{"compound": "GeSi3O8", "space_group": "P-4", "method": "r2SCAN", "bulk modulus [GPa]": 22}
{"compound": "Zn8Te2Se5S", "space_group": "P3m1", "method": "r2SCAN", "bulk modulus [GPa]": 61}